DFT (r2SCAN) gives RbGaSnF6 in P3 an effective mass of electrons in the (001) plane of 0.78 m_e and an electron effective mass along c of 1.3 m_e. r2SCAN+rVV10 predicts that PtTe2F in C2/m has a hydrostatic pressure coefficient of the energy gap of -138 meV/GPa, a calculated volume deformation potential of the band gap aV of 4.25 eV, a calculated V(∂Eg^dir/∂V) of 5.88 eV and a B of 30.9 GPa. r2SCAN shifted to the HSE06 gap predicts that Hg₂AgAcF₈ in I4̄m2 has a refractive index perpendicular to the c axis at 589 nm of 1.70 and a refractive index along the c axis at 589 nm of 1.69. DFT (r2SCAN) predicts that Sc₃O₃Se in R3̄ has an effective mass of electrons in the (001) plane of 0.66 m_e and an electron effective mass along c of 1.1 m_e. DFT (r2SCAN) predicts that Be₂KH₅ in C2 has a 3p orbital population per K atom (occupied states) of 6.0, a potassium 3p band centre (filled states only, valence band top at zero) of -12.09 eV, a 1s orbital population per H atom (occupied states) of 1.1 and a hydrogen 1s band centre (filled states only, valence band top at zero) of -2.37 eV. DFT (r2SCAN) predicts that Gd2MnN3 in Immm has an effective mass of electrons along the crystallographic a axis of 0.73 m_e, an electron effective mass along c of 0.99 m_e and an electron effective mass along [010] of 2.0 m_e. DFT (r2SCAN) gives Pt₃FeNb in C2/c a magnitude of the spin contribution to the niobium magnetic moment in the presence of SOC of 0.20 μ_B, a magnitude of the spin contribution to the iron magnetic moment in the presence of SOC of 3.17 μ_B and a spin contribution to the total magnetic moment with SOC of 3.16 μB per formula unit. r2SCAN+rVV10 gives InZnBr₃ in P1 an energy above the convex hull of 22 meV per atom, a cohesive energy of 2.64 eV per atom and a crystal density of 4.50 g/cm3.